Computed values

chrome carbide (space group R3̄c), tungsten incorporated on the chromium sublattice, 1-in-24 replacement by HSE -> mean density of states in a window of roughly ±0.4 eV centred on E_F 0.661 states/eV per atom